Simulation summary

Cd3HgSe4 in Pm; HSE06; theoretical largest spacing between adjacent energy levels near the Fermi level 1.031 eV; theoretical energy separation between the highest filled and lowest empty states 1.031 eV
Y4ZnGa3 in Pmm2, orthorhombic, neutral Zn_Y defect (next to 6 Ga and 1 Zn), 32-atom cell; r²SCAN+D3(BJ)-ATM; electronic density of states near the Fermi level (within about 0.4 eV) 0.766 states/eV per atom
TiSn4S5Se5 in P3m1, trigonal; HSE06+D3(BJ); theoretical largest spacing between adjacent energy levels near the Fermi level 0.839 eV; theoretical energy separation between the highest filled and lowest empty states 0.839 eV
TiSnPt2Se8 in C2/m, monoclinic, neutral Pt_Se defect (site 3 of 4), 24-atom cell; r²SCAN+rVV10; electronic density of states near the Fermi level (within about 0.4 eV) 0.293 states/eV per atom
Fr2Na3I5 in C2/m, monoclinic, (010) face, 4.9 Å film; HSE03; ionization energy 5.82 eV
RbKS in Pnma, Ca substituting for Rb, 1 in 8; r²SCAN; total magnetic moment per cell 1 μ_B; largest atomic spin magnetic moment 0.127 μ_B
CdZn2O3 in P21, monoclinic, neutral V_Zn defect (site 1 of 2), 24-atom cell, from the pure elements; MACE-MPA-0 (machine-learned potential); formation energy E_f 5.02 eV
Mn3Fe, (0001)-oriented slab, about 12 Å thick ({0001} on the underlying hexagonal axes), with Sn for the outermost Fe; mBEEF; work function φ 4.47 eV
Zn4In4PO9 in R3m, rhombohedral, middle pair; PBEsol+D3(BJ) (remark: doubtful: it includes the strain energy of another functional's geometry); pair association energy (negative favors association) 2.300 eV
Mg3Y3PtSi2 in P-62m, hexagonal, (10-10) face, 6.2 Å film; HSE06 (remark: doubtful: it includes the strain energy of another functional's geometry); surface energy 1.38 J/m2
TiVO4 in Pmma, (110) surface, 6.6 Å film; MACE-MPA-0 (machine-learned potential); surface energy 0.95 J/m2
zinc-blende GaAs in F-43m, V substituting for Ga, 1 in 16; MGGAC; total magnetic moment per cell 2.002 μ_B; largest atomic spin magnetic moment 1.979 μ_B
La3TiAlS7 in P63, hexagonal, Cl_S defect (site 3 of 3), 1 in 14; PBEsol; electronic density of states near the Fermi level (within about 0.4 eV) 0.334 states/eV per atom; spin polarization near the Fermi level 14.67 %; total magnetic moment per cell 3.792 μ_B; largest atomic spin magnetic moment 0.961 μ_B
La3InO6 in Cmc21, orthorhombic, As_O defect (site 4 of 4), 1 in 24; HSE06; lattice parameter a 9.558 Å; unit cell dimension b 12.06 Å; lattice parameter c 5.894 Å; ⟨dNN⟩ at the dopant site 2.589 Å; relative change in volume per atom 3.767 %
LaCo2 in P6/mmm, hexagonal, Ce_La defect, 1 in 8; optPBE-vdW (remark: doubtful); electronic density of states near the Fermi level (within about 0.4 eV) 1.311 states/eV per atom; spin polarization near the Fermi level -49.81 %; total magnetic moment per cell 8.798 μ_B; largest atomic spin magnetic moment 0.703 μ_B
Sc3CuZn3Si2 in P31m; WC; electronic density of states near the Fermi level (within about 0.4 eV) 0.325 states/eV per atom
AlGeP in P3m1, trigonal, (11-20) face, 3.9 Å film; r²SCAN; surface energy 0.85 J/m2
WMo2S5Te, neutral V_S defect (site 2 of 5) in a sheet, 27-atom cell; HISS (remark: doubtful); electron affinity 3.88 eV
Ir3WO8 in Immm; vdW-DF-C09; electronic density of states near the Fermi level (within about 0.4 eV) 0.442 states/eV per atom
La2PTe in R3m, rhombohedral, (11-20) face, 8.5 Å film; BEEF-vdW; work function φ 3.19 eV
Co3Al4 in C2/m; HSE06; theoretical energy band gap 0.00 eV
Cs2AgCuBr6 in I4/mmm, tetragonal; SCAN+rVV10; theoretical largest spacing between adjacent energy levels near the Fermi level 2.367 eV; theoretical energy separation between the highest filled and lowest empty states 0.135 eV
Pb5S2I6 in C2/m, monoclinic, 2D sheet, 2 layers; vdW-DF-cx; CBM effective mass 0.37 m_e
MoFe2Pt3 in P4/mmm, tetragonal; PET-OMat-S (machine-learned potential); mean atomic volume 14.5 Å³/atom